Computed values

At the r2SCAN meta-GGA level, a (1 0 1)-oriented MgZnSnO<sub>4</sub> surface [Imma] shows a specific surface energy of 1.3 J m⁻². According to r2SCAN+rVV10, NaZn<sub>2</sub>GaSe<sub>4</sub> [I-4] has an E<sub>f</sub> of -0.8 eV per atom. According to r2SCAN meta-GGA, a (0 0 1)-oriented Dy<sub>3</sub>Ni<sub>3</sub>Ga<sub>8</sub> surface [Immm] (spin-paired calculation) has a specific surface energy of 1.3 J m⁻². At the HSE06 hybrid DFT level, CaSiTeO6 [P312] shows a calculated band gap E<sub>g</sub> of 5.6 eV. At the r2SCAN+rVV10 level, Hf3Te [I-4] shows a net magnetic moment μ of 0.0 μB/atom. At the r2SCAN meta-GGA level, the Ni interstitial (Ni<sub>i</sub>) in Hf<sub>2</sub>B<sub>3</sub> [Cmcm] (remark: with one B atom pushed out of its site, with the framework broken) shows a binding energy of a single interstitial Ni atom of -3.96 eV. According to r2SCAN meta-GGA, Ca<sub>5</sub>Al<sub>2</sub>Si<sub>3</sub>O<sub>14</sub> [P1] has a net magnetic moment μ of 0.0 μB/atom. At the an optimally tuned hybrid with spin-orbit coupling level, Cu<sub>2</sub>ZnIn<sub>2</sub>S<sub>5</sub> [Cm] shows a calculated band gap E<sub>g</sub> of 1.4 eV. At the r2SCAN meta-GGA level, Ti2AlSb3 [P-4m2] shows an atomic volume of 20 Å^3/atom. At the the study of a defect (r2SCAN, against HSE06's band edges) level, Pd on Ga's site in Ga3AlP4 [I-42m] shows an E<sub>form</sub> (mid-gap Fermi level, growth conditions favoring the defect) of 2.06 eV and a mid-gap defect formation energy minimised over sites and allowed chemical potentials of 2.06 eV. According to HSE06 hybrid DFT, ZnSn(BO<sub>3</sub>)<sub>2</sub> [R-3] has a calculated band gap E<sub>g</sub> of 5.1 eV. At the r2SCAN meta-GGA level, a (10-10)-oriented Fe<sub>3</sub>Co<sub>4</sub>Ge<sub>2</sub> surface [P-3m1] shows a specific surface energy of 2.1 J m⁻². When SiC (phase not stated) is measured, the cohesive energy is 1185 kJ/mol. When SiC (α (6H), P63mc) is measured, the density is 3.2 g/cm³. At the r2SCAN meta-GGA level, 8H-SiC shows a mass density of 3.22 g/cm³, a ΔE vs. competing phases of -300 meV/atom and a cohesion energy of 6.44 eV per atom. According to TASK, In(TeO<sub>3</sub>)F [P2<sub>1</sub>/m] has a TASK-calculated energy separation between the lowest direct gap and the fundamental gap of 0.06 eV. At the r2SCAN+U+rVV10 level, a (10-10)-oriented 2H-CuScO<sub>2</sub> surface shows a specific surface energy of 1.1 J m⁻². According to a hydrogen-like model (on r2SCAN+rVV10's band mass), Mg replacing Bi (Mg<sub>Bi</sub>) in Bi<sub>4</sub>As<sub>2</sub>Se<sub>3</sub> [P-3m1] (remark: a hydrogen-like estimate) has a min(E<sub>T</sub> − E<sub>V</sub>, E<sub>C</sub> − E<sub>T</sub>) for the deepest defect level of 0.00 eV and an ionisation energy of the Mg acceptor (E<sub>A</sub> − E<sub>VBM</sub>) of 0.00 eV.